DFT results

Th3Te3H3IBr2 (Cm) by HISS -> calculated band gap 2.84 eV
Ag2CdTiS2Te2 (Fmm2) by HISS -> calculated band gap 1.08 eV
Zn4S3Te (R3m), -3% uniaxial strain along [0001] by HSE06 -> calculated band gap 1.35 eV
MgAl2SiO6 (R-3) by r2SCAN -> calculated band gap 6.66 eV
TiTe (I41md) by sX-LDA -> calculated band gap 0.00 eV
ZnScGaS3Te (P1) by PBEsol -> calculated band gap 1.83 eV
Ca3Ga2As4 (C2/c), on the lattice of Ca3Ga2P4 by r2SCAN+SOC -> calculated band gap 0.94 eV
Mg2HfS3O (Cm) by HSE06 -> calculated band gap 3.41 eV
Pb2CdS2Se (Cm), +3% biaxial strain in the (001) plane by HSE06 -> calculated band gap 1.42 eV
ZrNiCdAl (P-6m2), on the lattice of ZrNiAuAl by r2SCAN+rVV10 -> calculated band gap 0.00 eV
SrOBr (C2/m), on the lattice of CaOBr by mBEEF -> calculated band gap 3.93 eV
KAgZn3S4 (Cm) by AM05 -> calculated band gap 1.11 eV